Computed values

1. As$_{4}$MgSi$_{2}$Zn (I$\bar{4}$): derived from a search for surface states (r2SCAN+rVV10) (remark: may differ on a face or cut of like energy) fraction of the bulk semilocal band gap retained at the surface 59 %
2. Ba8Sr8Ca7GdMo8O47N (P1): r²SCAN B$_{0}$ 122 GPa
3. CsCuKLiTe$_{2}$(001) slab (P$\bar{4}$m2): HSE06, as a correction to r2SCAN HSE06 ionization potential 1.80 eV, HSE06 electron affinity -0.22 eV
4. Zn2AuScO4 (P-3m1): r²SCAN calculated min. direct gap 2.11 eV, calculated electronic band gap E$_{g}$ with SOC included 1.22 eV
5. As$_{16}$Bi$_{31}$MoS$_{32}$ (Pm): r2SCAN+rVV10 shear modulus of elasticity 22 GPa, E 55 GPa
6. InSe (indium monoselenide) (P$\bar{3}$m1), H interstitial ($\mathrm{H_{i}}$): r2SCAN+rVV10, against HSE06's band edges depth of the donor charge transition level from the CBM 0.40 eV, acceptor charge transition level referenced to the VBM 0.59 eV, energy separation between the deepest defect level and the nearest band edge 0.40 eV, defect formation energy of interstitial hydrogen in the +1 charge state for E$_{F}$ at the top of the valence band 1.25 eV
7. Sm$_{3}$Sc$_{2}$Pt$_{3}$ intermetallic (P6$_{3}$/mcm): r²SCAN shear modulus of elasticity 20 GPa, E 56 GPa
8. AlAs$_{2}$Cd$_{2}$GaS$_{2}$ (P2$_{1}$): G0W0@r2SCAN (with r2SCAN's spin-orbit coupling added) calculated smallest direct gap from G0W0 with spin-orbit coupling 2.12 eV, calculated ΔE$_{g}$ (direct minus fundamental, SOC-corrected G0W0) 0.00 eV
9. barium beryllium oxide (Ba$_{3}$BeO$_{4}$) (R$\bar{3}$c), (0001) surface plane: HSE06, as a correction to r2SCAN+rVV10 (remark: about 1.1 eV less on a face of like energy) HSE06 ionization potential 4.17 eV, HSE06 electron affinity -0.09 eV
10. AsS$_{3}$Tl$_{3}$ (R3m): r2SCAN+rVV10 calculated E$_{g}$ 1.15 eV
11. ordered Hg$_{0.125}$Zn$_{0.875}$S (P3m1): r2SCAN+rVV10 shear modulus of elasticity 31 GPa, E 82 GPa
12. copper zinc selenide (CuZn$_{36}$Se$_{36}$) (P3m1): r²SCAN density ρ 5.29 g/cm^3, atomization energy per atom 2.82 eV/atom, total DOS at the Fermi energy 0.051 per eV per atom
13. H$_{2}$O$_{2}$Zn$_{2}$ (Pmn2$_{1}$): an optimally tuned hybrid with spin-orbit coupling calculated E$_{g}$ 4.23 eV
14. Mg$_{4}$Zn$_{7}$Al$_{10}$ intermetallic (P$\bar{3}$): r²SCAN formation enthalpy -0.04 eV/atom
15. Mg4CdTe5 (P3m1): r2SCAN+rVV10 density ρ 4.18 g/cm^3, signed distance to the hull of all other phases (positive above) 1 meV/atom, atomization energy per atom 3.04 eV/atom
16. C$_{3}$MoReRh$_{2}$Ti$_{2}$ (R3m): r²SCAN density ρ 9.87 g/cm^3, signed distance to the hull of all other phases (positive above) 92 meV/atom, atomization energy per atom 6.74 eV/atom, total DOS at the Fermi energy 0.45 per eV per atom
17. PbCrO$_{4}$ (lead chromate) (I4$_{1}$/amd): r²SCAN formation enthalpy -1.76 eV/atom; vs observed: PbCrO4 (P21/c): formation enthalpy = -225.2 kcal/mol (single crystal, 298 K)
18. magnesium cadmium tin phosphide (MgCdSn$_{2}$P$_{4}$) (I$\bar{4}$): DD-r2SCANH with spin-orbit coupling calculated E$_{g}$ 1.98 eV
19. europium zinc antimonide (Eu$_{3}$Zn$_{2}$Sb$_{4}$) (C2/m): r2SCAN+rVV10 volume 27.6 Å³/atom
20. AgNb$_{3}$O$_{28}$ReY$_{11}$(001) slab (P1): r²SCAN E$_{surf}$ 1.06 J/m²
21. BiHf$_{2}$LuPt$_{3}$Sn$_{2}$ (Cmc2$_{1}$): r²SCAN volume 21.4 Å³/atom
22. GeMg$_{3}$O$_{20}$Ta$_{6}$ (Cmm2): HSE06 calculated E$_{g}$ 4.38 eV
23. Ti4Ru2RhPb2 (I4/mmm): r²SCAN density ρ 9.32 g/cm^3, atomization energy per atom 5.18 eV/atom, total DOS at the Fermi energy 0.631 per eV per atom
24. cesium strontium calcium iodide (Cs$_{2}$SrCaI$_{6}$) (P2$_{1}$/c): r²SCAN volume 48.3 Å³/atom
25. Be$_{2}$Lu$_{2}$O$_{7}$Si (P$\bar{4}$2$_{1}$m): an optimally tuned hybrid (PBE-based) tuned short-range exact-exchange mixing parameter 30.7 %, mean-square spread of the Wannier orbital chosen for optimal tuning 1.06 Å²
26. La$_{4}$Au$_{9}$Ga$_{24}$ intermetallic (C2/m): GGA-PBEsol density ρ 9.54 g/cm^3, signed distance to the hull of all other phases (positive above) 57 meV/atom, total DOS at the Fermi energy 0.38 per eV per atom
27. ruthenium vanadium nitride (RuV$_{26}$N$_{27}$) (P$\bar{6}$m2): r²SCAN calculated E$_{g}$ 0.00 eV
28. Pd$_{4}$PtCu$_{4}$Zn intermetallic (R3m): RPBE (remark: relaxed again to a volume 11% larger than its try's) DFT-RPBE adsorption energy E$_{ads}$ of H -0.39 eV
29. CaPaBi2 (R-3m): r²SCAN B$_{0}$ 47 GPa
30. InN$_{15}$Si$_{6}$Ta$_{6}$ (P$\bar{6}$2m): r²SCAN (remark: the magnetic order is undecided) magnetic moment per atom 0.04 μB per atom
31. Sc4GeN3 (P63/mmc): r²SCAN magnetic moment per atom 0.00 μB per atom
32. Sc27GeN24 (P3m1): r²SCAN (remark: the magnetic order is undecided) maximum local moment m$_{max}$ 0.13 Bohr magnetons, magnetic polarization J 0.02 T, absolute spin polarisation at the Fermi level 15 %